DFT results

Ag1 Ga1 Se4 Zn2 (I$\bar{4}$2m, no. 121) by DFT (PBEsol) (remark: without LO-TO splitting) -> highest zone-center phonon frequency 247 cm-1
Mo1 Zn4 Zr1 (F$\bar{4}$3m, no. 216), (111)-plane biaxial strain: +0.5% by HSE06 hybrid DFT (remark: without LO-TO splitting) -> highest zone-center phonon frequency 318 cm-1
ordered NiSn$_{1.25}$Ge$_{0.75}$ (P$\bar{4}$3m, no. 215) by PET-OMat-S (machine-learned potential) (remark: without LO-TO splitting) -> highest zone-center phonon frequency 203 cm-1
Ge2 Hf1 (Cmcm, no. 63), (001)-plane biaxial strain: +1.5% by PET-MAD-S 1.6 (machine-learned potential) (remark: without LO-TO splitting) -> highest zone-center phonon frequency 238 cm-1